compound	system	theory	remark	standard deviation over sites at the top of the valence band of the formation energy (charge +2) [eV]
self-trapped holes (a peroxide at charge +2) in amorphous In-Ga-Zn oxide (In:Ga:Zn = 4:2:3)	Fermi level at the conduction band minimum, against the perfect film	DD-PBE0	a learned potential made the glass; not checked against measurements, and a related check on crystals missed	0.34
self-trapped holes (a peroxide at charge +2) in amorphous In-Ga-Zn oxide (In:Ga:Zn = 1:1:2)	Fermi level at the conduction band minimum, against the perfect film	r2SCAN	a learned potential made the glass; not checked against measurements, and a related check on crystals missed	0.21